Relaxed structures from a DFT study of dmap adsorbed on Al-terminated NiAl(100)

They can include metastable forms and reference structures, such as a clean host or a free molecule. Learned potentials proposed many of the starting structures, and made any amorphous part.

A slab (Al48C5H12NNi36O), relaxed in rev-vdW-DF2 with the first 48 atoms held:
103
Lattice="10.3862 0 0 -3.9947 9.5872 0 0 0 27.5" pbc="T T F"
Al 1.997 0.4 6
Al 5.992 1.198 6
Al -0.399 1.997 6
Al 3.595 2.796 6
Al 7.59 3.595 6
Al 1.198 4.394 6
Al 5.193 5.193 6
Al -1.198 5.992 6
Al 2.796 6.791 6
Al 6.791 7.59 6
Al 0.399 8.389 6
Al 4.394 9.188 6
Ni 0 0 7.44
Ni 3.995 0.799 7.44
Ni 7.989 1.598 7.44
Ni 1.598 2.397 7.44
Ni 5.593 3.196 7.44
Ni -0.799 3.995 7.44
Ni 3.196 4.794 7.44
Ni 7.19 5.593 7.44
Ni 0.799 6.392 7.44
Ni 4.794 7.19 7.44
Ni -1.598 7.989 7.44
Ni 2.397 8.788 7.44
Al 1.997 0.4 8.881
Al 5.992 1.198 8.881
Al -0.399 1.997 8.881
Al 3.595 2.796 8.881
Al 7.59 3.595 8.881
Al 1.198 4.394 8.881
Al 5.193 5.193 8.881
Al -1.198 5.992 8.881
Al 2.796 6.791 8.881
Al 6.791 7.59 8.881
Al 0.399 8.389 8.881
Al 4.394 9.188 8.881
Ni 0 0 10.321
Ni 3.995 0.799 10.321
Ni 7.989 1.598 10.321
Ni 1.598 2.397 10.321
Ni 5.593 3.196 10.321
Ni -0.799 3.995 10.321
Ni 3.196 4.794 10.321
Ni 7.19 5.593 10.321
Ni 0.799 6.392 10.321
Ni 4.794 7.19 10.321
Ni -1.598 7.989 10.321
Ni 2.397 8.788 10.321
Al 7.594 3.597 11.74
Al 2.013 0.366 11.789
Al 5.992 1.199 11.778
Al -0.389 1.977 11.76
Al 3.614 2.786 11.768
Al 1.211 4.382 11.753
Al 5.147 5.202 11.752
Al -1.201 6.025 11.781
Al 2.765 6.781 11.784
Al 6.789 7.634 11.781
Al 0.396 8.361 11.792
Al 4.42 9.211 11.783
Ni 7.131 5.612 13.1
Ni 1.629 2.356 13.18
Ni 5.631 3.236 13.185
Ni -0.79 3.985 13.166
Ni 4.737 7.205 13.212
Ni 2.443 8.812 13.207
Ni 4.016 0.723 13.328
Ni 8.007 1.665 13.269
Ni 3.154 4.787 13.314
Ni 0.765 6.259 13.326
Ni 0.061 0.046 13.412
Ni -1.61 8.022 13.41
Al 6.027 1.238 14.625
Al -0.409 2.064 14.611
Al 3.679 2.79 14.553
Al 7.569 3.687 14.617
Al 1.176 4.271 14.647
Al 5.189 5.206 14.619
Al -1.297 5.94 14.633
Al 6.728 7.52 14.586
Al 0.486 8.298 14.578
Al 4.388 9.216 14.635
Al 2.036 0.465 14.749
Al 2.785 6.8 14.652
O 0.4 3.102 15.997
N 1.948 0.591 16.99
H 10.24 0.19 17.131
H 4.068 0.513 17.147
H 2.802 2.515 17.108
H -0.747 8.505 17.134
H -3.087 8.354 17.252
C 0.683 2.827 17.376
C -3.191 9.411 17.541
C -0.803 9.54 17.503
C 1.942 1.981 17.553
H 1.717 4.705 17.726
H -0.196 2.296 17.785
H -0.049 4.764 17.977
C 0.85 4.148 18.119
H 2.128 1.891 18.641
H -3.2 9.487 18.644
H -0.814 9.531 18.608
H 1.001 3.982 19.196

A slab (Al48C5H12NNi36O), relaxed in rev-vdW-DF2 with the first 48 atoms held:
103
Lattice="10.3862 0 0 -3.9947 9.5872 0 0 0 27.5" pbc="T T F"
Al 1.997 0.4 6
Al 5.992 1.198 6
Al -0.399 1.997 6
Al 3.595 2.796 6
Al 7.59 3.595 6
Al 1.198 4.394 6
Al 5.193 5.193 6
Al -1.198 5.992 6
Al 2.796 6.791 6
Al 6.791 7.59 6
Al 0.399 8.389 6
Al 4.394 9.188 6
Ni 0 0 7.44
Ni 3.995 0.799 7.44
Ni 7.989 1.598 7.44
Ni 1.598 2.397 7.44
Ni 5.593 3.196 7.44
Ni -0.799 3.995 7.44
Ni 3.196 4.794 7.44
Ni 7.19 5.593 7.44
Ni 0.799 6.392 7.44
Ni 4.794 7.19 7.44
Ni -1.598 7.989 7.44
Ni 2.397 8.788 7.44
Al 1.997 0.4 8.881
Al 5.992 1.198 8.881
Al -0.399 1.997 8.881
Al 3.595 2.796 8.881
Al 7.59 3.595 8.881
Al 1.198 4.394 8.881
Al 5.193 5.193 8.881
Al -1.198 5.992 8.881
Al 2.796 6.791 8.881
Al 6.791 7.59 8.881
Al 0.399 8.389 8.881
Al 4.394 9.188 8.881
Ni 0 0 10.321
Ni 3.995 0.799 10.321
Ni 7.989 1.598 10.321
Ni 1.598 2.397 10.321
Ni 5.593 3.196 10.321
Ni -0.799 3.995 10.321
Ni 3.196 4.794 10.321
Ni 7.19 5.593 10.321
Ni 0.799 6.392 10.321
Ni 4.794 7.19 10.321
Ni -1.598 7.989 10.321
Ni 2.397 8.788 10.321
Al -1.209 6.008 11.747
Al 2.795 6.792 11.749
Al 1.982 0.427 11.792
Al 5.967 1.174 11.793
Al -0.394 2.016 11.8
Al 3.604 2.748 11.778
Al 7.621 3.603 11.767
Al 1.211 4.359 11.771
Al 5.231 5.192 11.75
Al 6.768 7.604 11.768
Al 0.386 8.407 11.765
Al 4.385 9.193 11.783
Ni 3.263 4.767 13.122
Ni 7.953 1.601 13.227
Ni 5.669 3.204 13.193
Ni 0.788 6.385 13.159
Ni 4.755 7.16 13.202
Ni -1.644 8.025 13.193
Ni 10.352 0.065 13.326
Ni -0.77 4.089 13.271
Ni 7.232 5.602 13.278
Ni 2.358 8.73 13.295
Ni 3.918 0.714 13.438
Ni 1.628 2.362 13.392
Al 5.986 1.188 14.64
Al -0.458 2.084 14.629
Al 3.69 2.847 14.558
Al 1.278 4.434 14.606
Al 5.211 5.184 14.622
Al -1.177 6.065 14.624
Al 2.809 6.697 14.618
Al 6.719 7.584 14.563
Al 0.388 8.28 14.623
Al 4.349 9.163 14.617
Al 7.614 3.604 14.651
Al 1.93 0.348 14.768
O -0.428 7.208 15.991
N 2.05 0.317 16.999
H 3.366 1.986 17.122
H 1.624 2.397 17.099
H 6.794 8.558 17.227
H 0.096 9.394 17.209
H -0.014 0.693 17.275
H -2.023 7.192 17.297
C -0.966 7.521 17.289
C 2.369 1.688 17.483
C -0.878 9.016 17.572
C -3.26 9.541 17.589
H -0.196 5.664 18.07
C -0.185 6.731 18.334
H 0.864 7.063 18.363
H 2.367 1.703 18.588
H -0.899 9.165 18.668
H -3.185 9.533 18.692
H -0.629 6.852 19.334

A slab (Al48C5H12NNi36O), relaxed in rev-vdW-DF2 with the first 48 atoms held:
103
Lattice="10.3862 0 0 -3.9947 9.5872 0 0 0 27.5" pbc="T T F"
Al 1.997 0.4 6
Al 5.992 1.198 6
Al -0.399 1.997 6
Al 3.595 2.796 6
Al 7.59 3.595 6
Al 1.198 4.394 6
Al 5.193 5.193 6
Al -1.198 5.992 6
Al 2.796 6.791 6
Al 6.791 7.59 6
Al 0.399 8.389 6
Al 4.394 9.188 6
Ni 0 0 7.44
Ni 3.995 0.799 7.44
Ni 7.989 1.598 7.44
Ni 1.598 2.397 7.44
Ni 5.593 3.196 7.44
Ni -0.799 3.995 7.44
Ni 3.196 4.794 7.44
Ni 7.19 5.593 7.44
Ni 0.799 6.392 7.44
Ni 4.794 7.19 7.44
Ni -1.598 7.989 7.44
Ni 2.397 8.788 7.44
Al 1.997 0.4 8.881
Al 5.992 1.198 8.881
Al -0.399 1.997 8.881
Al 3.595 2.796 8.881
Al 7.59 3.595 8.881
Al 1.198 4.394 8.881
Al 5.193 5.193 8.881
Al -1.198 5.992 8.881
Al 2.796 6.791 8.881
Al 6.791 7.59 8.881
Al 0.399 8.389 8.881
Al 4.394 9.188 8.881
Ni 0 0 10.321
Ni 3.995 0.799 10.321
Ni 7.989 1.598 10.321
Ni 1.598 2.397 10.321
Ni 5.593 3.196 10.321
Ni -0.799 3.995 10.321
Ni 3.196 4.794 10.321
Ni 7.19 5.593 10.321
Ni 0.799 6.392 10.321
Ni 4.794 7.19 10.321
Ni -1.598 7.989 10.321
Ni 2.397 8.788 10.321
Al 2.008 0.377 11.777
Al 5.968 1.17 11.769
Al -0.402 2.035 11.76
Al 3.594 2.757 11.765
Al 7.609 3.618 11.762
Al 1.195 4.414 11.786
Al 5.223 5.209 11.751
Al -1.181 6.004 11.794
Al 2.77 6.793 11.791
Al 6.816 7.594 11.775
Al 0.396 8.376 11.805
Al 4.351 9.174 11.759
Ni 5.597 3.21 13.137
Ni 10.304 0.049 13.159
Ni 7.979 1.6 13.171
Ni 1.604 2.383 13.214
Ni 3.271 4.754 13.185
Ni 4.802 7.188 13.194
Ni -0.805 4.046 13.323
Ni 7.249 5.622 13.31
Ni 3.977 0.718 13.374
Ni 0.759 6.422 13.41
Ni -1.543 7.949 13.377
Ni 2.329 8.774 13.37
Al 1.889 0.397 14.564
Al 6.007 1.276 14.565
Al -0.425 2.02 14.617
Al 3.623 2.786 14.613
Al 7.549 3.554 14.599
Al 1.278 4.36 14.584
Al 5.234 5.185 14.614
Al 2.861 6.727 14.598
Al 6.745 7.651 14.58
Al 4.381 9.193 14.598
Al -1.215 5.959 14.779
Al 0.405 8.384 14.832
O -1.461 6.168 16.497
H 1.29 6.45 17.036
N 0.423 8.376 17.033
H 5.595 0.562 17.099
H 3.235 0.53 17.234
H -1.686 8.583 17.22
H 2.535 8.624 17.157
H 0.24 4.263 17.505
C 1.62 9.125 17.503
C 0.535 6.997 17.628
C -0.772 9.073 17.577
C -0.762 6.188 17.705
C -0.44 4.777 18.204
H -1.368 4.192 18.264
H -1.422 6.664 18.46
H 1.616 9.175 18.606
H 0.927 7.107 18.656
H -0.745 9.059 18.682
H 0.03 4.8 19.2

A slab (Al48C5H12NNi36O), relaxed in rev-vdW-DF2 with the first 48 atoms held:
103
Lattice="10.3862 0 0 -3.9947 9.5872 0 0 0 27.5" pbc="T T F"
Al 1.997 0.4 6
Al 5.992 1.198 6
Al -0.399 1.997 6
Al 3.595 2.796 6
Al 7.59 3.595 6
Al 1.198 4.394 6
Al 5.193 5.193 6
Al -1.198 5.992 6
Al 2.796 6.791 6
Al 6.791 7.59 6
Al 0.399 8.389 6
Al 4.394 9.188 6
Ni 0 0 7.44
Ni 3.995 0.799 7.44
Ni 7.989 1.598 7.44
Ni 1.598 2.397 7.44
Ni 5.593 3.196 7.44
Ni -0.799 3.995 7.44
Ni 3.196 4.794 7.44
Ni 7.19 5.593 7.44
Ni 0.799 6.392 7.44
Ni 4.794 7.19 7.44
Ni -1.598 7.989 7.44
Ni 2.397 8.788 7.44
Al 1.997 0.4 8.881
Al 5.992 1.198 8.881
Al -0.399 1.997 8.881
Al 3.595 2.796 8.881
Al 7.59 3.595 8.881
Al 1.198 4.394 8.881
Al 5.193 5.193 8.881
Al -1.198 5.992 8.881
Al 2.796 6.791 8.881
Al 6.791 7.59 8.881
Al 0.399 8.389 8.881
Al 4.394 9.188 8.881
Ni 0 0 10.321
Ni 3.995 0.799 10.321
Ni 7.989 1.598 10.321
Ni 1.598 2.397 10.321
Ni 5.593 3.196 10.321
Ni -0.799 3.995 10.321
Ni 3.196 4.794 10.321
Ni 7.19 5.593 10.321
Ni 0.799 6.392 10.321
Ni 4.794 7.19 10.321
Ni -1.598 7.989 10.321
Ni 2.397 8.788 10.321
Al 7.623 3.603 11.748
Al 2.001 0.404 11.804
Al 5.951 1.192 11.757
Al -0.386 1.997 11.762
Al 3.588 2.786 11.779
Al 1.202 4.383 11.781
Al 5.169 5.194 11.753
Al -1.19 6.019 11.795
Al 2.778 6.782 11.765
Al 6.814 7.606 11.781
Al 0.377 8.373 11.795
Al 4.421 9.187 11.756
Ni 7.944 1.59 13.139
Ni 5.644 3.213 13.161
Ni 7.157 5.572 13.16
Ni 4.784 7.189 13.184
Ni 2.423 8.806 13.166
Ni 1.595 2.41 13.325
Ni -0.761 4.032 13.32
Ni 3.173 4.81 13.299
Ni 0.821 6.296 13.326
Ni -3.961 9.559 13.344
Ni 3.966 0.743 13.38
Ni -1.632 8.101 13.42
Al -0.505 1.976 14.504
Al 3.696 2.821 14.545
Al 6.025 1.215 14.613
Al 7.585 3.6 14.609
Al 5.196 5.186 14.628
Al -1.269 6.021 14.607
Al 2.838 6.843 14.611
Al 6.733 7.505 14.617
Al 0.487 8.313 14.585
Al 4.368 9.195 14.614
Al 1.96 0.505 14.799
Al 1.23 4.367 14.761
H 0.083 2.401 16.546
O 1.203 4.154 16.522
N 1.935 0.655 16.992
H 4.048 0.454 17.131
H 2.913 2.528 17.054
H 10.207 0.425 17.226
C 0.803 3.002 17.192
H -0.861 8.499 17.192
H -3.234 8.505 17.298
C 2.008 2.074 17.495
C -0.85 9.55 17.516
C -3.241 9.566 17.591
H -0.848 3.99 18.165
C 0.021 3.377 18.446
H 3.147 0.002 18.62
H 2.17 2.015 18.588
H 0.802 0.053 18.691
H -0.334 2.486 18.986
H 0.662 3.969 19.118

A slab (Al48C5H12NNi36O), relaxed in rev-vdW-DF2 with the first 48 atoms held:
103
Lattice="10.3862 0 0 -3.9947 9.5872 0 0 0 27.5" pbc="T T F"
Al 1.997 0.4 6
Al 5.992 1.198 6
Al -0.399 1.997 6
Al 3.595 2.796 6
Al 7.59 3.595 6
Al 1.198 4.394 6
Al 5.193 5.193 6
Al -1.198 5.992 6
Al 2.796 6.791 6
Al 6.791 7.59 6
Al 0.399 8.389 6
Al 4.394 9.188 6
Ni 0 0 7.44
Ni 3.995 0.799 7.44
Ni 7.989 1.598 7.44
Ni 1.598 2.397 7.44
Ni 5.593 3.196 7.44
Ni -0.799 3.995 7.44
Ni 3.196 4.794 7.44
Ni 7.19 5.593 7.44
Ni 0.799 6.392 7.44
Ni 4.794 7.19 7.44
Ni -1.598 7.989 7.44
Ni 2.397 8.788 7.44
Al 1.997 0.4 8.881
Al 5.992 1.198 8.881
Al -0.399 1.997 8.881
Al 3.595 2.796 8.881
Al 7.59 3.595 8.881
Al 1.198 4.394 8.881
Al 5.193 5.193 8.881
Al -1.198 5.992 8.881
Al 2.796 6.791 8.881
Al 6.791 7.59 8.881
Al 0.399 8.389 8.881
Al 4.394 9.188 8.881
Ni 0 0 10.321
Ni 3.995 0.799 10.321
Ni 7.989 1.598 10.321
Ni 1.598 2.397 10.321
Ni 5.593 3.196 10.321
Ni -0.799 3.995 10.321
Ni 3.196 4.794 10.321
Ni 7.19 5.593 10.321
Ni 0.799 6.392 10.321
Ni 4.794 7.19 10.321
Ni -1.598 7.989 10.321
Ni 2.397 8.788 10.321
Al 1.209 4.388 11.731
Al -1.203 5.999 11.732
Al 2.009 0.397 11.788
Al 5.988 1.201 11.817
Al -0.429 1.979 11.767
Al 3.62 2.777 11.778
Al 7.572 3.565 11.783
Al 5.197 5.184 11.786
Al 2.804 6.819 11.77
Al 6.776 7.603 11.77
Al 0.421 8.411 11.778
Al 4.384 9.197 11.797
Ni 1.563 2.406 13.156
Ni -0.778 4.026 13.16
Ni 3.181 4.808 13.184
Ni 7.226 5.586 13.172
Ni 0.782 6.346 13.161
Ni -1.576 7.973 13.187
Ni 10.361 0.001 13.319
Ni 4.783 7.224 13.314
Ni 4.038 0.79 13.41
Ni 7.955 1.569 13.376
Ni 5.591 3.158 13.404
Ni 2.416 8.834 13.369
Al 1.977 0.393 14.629
Al -0.374 2.069 14.582
Al 3.494 2.838 14.561
Al 7.649 3.651 14.602
Al 1.19 4.394 14.619
Al 5.206 5.223 14.609
Al -1.188 5.982 14.624
Al 2.749 6.744 14.585
Al 6.855 7.549 14.594
Al 0.387 8.294 14.584
Al 4.422 9.164 14.725
Al 5.999 1.196 14.829
O 4.229 9.169 16.473
N 6.02 1.225 17.02
H 9.387 1.198 17.025
H 4.064 2.051 17.122
H 7.625 2.565 17.125
H 5.389 3.26 17.107
H 2.214 8.713 17.292
H 0.526 9.338 17.29
C 8.524 0.585 17.398
C 5.077 2.278 17.488
C 7.358 1.598 17.589
C 1.559 9.527 17.616
H 5.834 8.888 18.536
H 5.06 2.298 18.592
H 5.569 0.024 18.717
H 7.209 1.783 18.669
C 4.964 9.536 18.715
H 4.155 8.917 19.133
H 9.237 0.715 19.455
